wurtzite ZnO, silver–lithium complex (Ag_Zn–Li_i), charge +1, spin 1/2, about Cs symmetry, nucleus: Zn with 4 O at 1.95 to 1.99 Å, 2.97 Å from the atom with the most spin, mean of 2 alike by DD-PBE0 on HSE06 geometries => quadrupole coupling eQVzz/h of ⁶⁷Zn -8.06 MHz, net spin on the atom (in its Voronoi cell) 0.005 electrons